DFT results

Mg3Cr3O8 in R-3m was studied in r²SCAN+U, where its states at the Fermi level equals 0.12 per eV per atom.
Hf₂FeZn in P4/mmm was studied in r2SCAN, where its states at the Fermi level equals 0.57 per eV per atom.
Within r2SCAN, La₂MgAu₄Sn in P-3m1 is found to have a states at the Fermi level of 0.83 per eV per atom.
Within r2SCAN, K3SrAm2O6 in C2/m is found to have a states at the Fermi level of 0.083 per eV per atom.